DFT results

crystal & symmetry & method & remark & ΔH_mix relative to PbCd4Te5 (Imm2) and PbCd4Se5 (Imm2) [meV atom⁻¹] \\
\hline
PbCd4Te2Se3 & Cm & WC & doubtful: it includes the strain energy of another functional's geometry & -2.69 \\